When the initial uptake of bis(tert-butylimido)bis(dimethylamido)molybdenum after the inhibitor ethanol (100 Pa; a full layer wherever it stays) on uncovered TiN(100) compared with amorphous SiO2 having an OH density of 4.1 nm⁻² (precursor at 10 Pa) is calculated with transition-state theory on optB88-vdW//r²SCAN+rVV10 (no better than guessing on published processes) (remark: r2SCAN+rVV10 missed its lab check on sticking probabilities; first steps on ideal surfaces, not a film's selectivity; one patch of a glass that a learned potential made; the slab has a lower form; this approach missed its lab check on selectivity; uptake on SiO2 may be too high; uptake on TiN(100) may be too low), the log10 of the uptake rate on TiN(100) over that on SiO2 at 150 °C is -50.9, the log10 of the uptake rate on TiN(100) over that on SiO2 at 250 °C is -43.3 and the log10 of the uptake rate on TiN(100) over that on SiO2 at 350 °C is -38.1.